Simulation summary

Compound  Symmetry  Method  Result
Sc2VB6  P6/mmm, hexagonal  r²SCAN  plasma energy 3.76 eV; Fermi-surface rms average of vF 5.50 ×10⁵ m/s; ρ0 × λ 19.9 ×10⁻¹⁶ Ω m²; smallest principal plasma frequency 3.44 eV; Drude plasma energy (maximum over directions) 3.91 eV; best-axis ρλ 18.0 ×10⁻¹⁶ Ω m²
Pd2Cu2Sb  R-3m, rhombohedral  r²SCAN  ħω_p (intraband, unscreened) 6.86 eV; smallest eigenvalue of the unscreened plasma frequency tensor 5.79 eV; energy of the lowest-lying plasmon 13.29 eV; LSPR quality factor −ε′/ε″ (λ = 633 nm) 0.70; solar absorptance of an opaque sample 34 %; luminous transmittance of a 10 nm thick film 46 %